Computed values

Compound & Case & Theory & Remark & Result \\
\hline
reaction Ru(cymene)(chd)* → Ru(cyclo[C(CH(CH3)2)CHCHC(CH2)CHCH])(chd)* + H* on Ru(0001) precovered with 3.8 NH per nm² & 1.59 nm² cell, chd: 1,3-cyclohexadiene, cymene: p-cymene & optB88-vdW//rev-vdW-DF2 & the same calculation in rev-vdW-DF2 missed its lab check on clean surfaces' barriers; any barrier to entering the layer is left out & transition-state energy relative to the gas-phase reactant -0.61 eV \\
the reaction MoO2Br2* → MoO2Br* + Br* on Mo(110) precovered with 5.3 H per nm² & 1.12 nm² cell & rev-vdW-DF2 & this method missed its lab check on clean surfaces' barriers & transition-state energy relative to the gas-phase reactant -4.90 eV; ΔE$_{a}$,app (covered − clean), with gas-phase reference states 0.28 eV \\